First-principles data

(0 1 0)-oriented HfSiO4 surface [#65], 9.8 Å thick film by PBEsol → mean distance to the nearest neighbour 1.853 Å, distance between the film's outermost nuclei 8.878 Å, shortest distance between two atoms 1.730 Å
SrGa4 [#139] by PBE → density of states within about 0.2 eV of the Fermi level 0.208 states/eV per atom
galena (PbS) [Fm-3m] by PBE → calculated widest gap near the Fermi level 0.428 eV, calculated gap between filled and empty levels 0.428 eV [measured: band gap 0.41 eV (bulk)]
SnPtS4 [#10], isolated sheet, 1-layer by HSE06@PBE → calculated band gap 2.1 eV
Ba2TiNbO6 [P4/mmm] by PBEsol → volume 13 Å³ per atom
(0 1 0)-oriented HfTa3 surface [#65], 9.5 Å thick film by LDA → density of states within about 0.2 eV of the Fermi level 1.552 states/eV per atom
MnBi2Se2Te2 [#166], isolated sheet, 1-layer by PBE+D3(BJ) → energy of formation -0.3 eV per atom
MnZnTe2 [P-3m1], (10-10) surface, 3.6 Å film by PBE → density of states within about 0.2 eV of the Fermi level 0.370 states/eV per atom, spin polarisation near the Fermi level 31.44 %, largest spin moment on one atom 4.144 μB